{"formula": "AlAs2Ga2Sb5", "sg": "R3m", "xc": "MACE-MPA-0 (machine-learned potential)", "E_form [eV per atom]": 0.0}
{"formula": "AlHgIrTi", "sg": "F-43m", "xc": "PBEsol", "E_form [eV per atom]": -0.4}
{"formula": "AlH5Na2", "sg": "P4/mmm", "xc": "HSE06", "E_form [eV per atom]": -0.2}
{"formula": "In2TeMoO8", "sg": "Cmmm", "xc": "SOGGA11", "E_form [eV per atom]": -1.2}
{"formula": "C2CsCu", "sg": "P42/mmc", "xc": "PBEsol", "E_form [eV per atom]": 0.3}
{"formula": "At3Lu", "sg": "Cmcm", "xc": "rev-vdW-DF2", "remark": "doubtful: it includes the strain energy of another functional's geometry", "E_form [eV per atom]": -1.2}
{"formula": "AlC2Nb5", "sg": "P-6m2", "xc": "HSE06", "remark": "doubtful: it includes the strain energy of another functional's geometry", "E_form [eV per atom]": -0.5}
{"formula": "ZnAl2Se4", "sg": "P-42m", "xc": "r²SCAN", "E_form [eV per atom]": -1.0}